Simulation summary

| formula | case | theory | remark | monolayer thickness (top atom of the uncoated surface to top atom of the molecules, excluding H) [Å] |
|---|---|---|---|---|
| bare tetragonal SrTiO3(001), TiO2-ended | ordered monolayer of the phosphonic acid C8H19O3P (R-PO(OH)2 → RPO3H* + H*, R = octyl, H* on a surface anion), 3.3 molecules per nm², 1 per cell | rev-vdW-DF2 | this kind of calculation missed its lab check | 8.8 |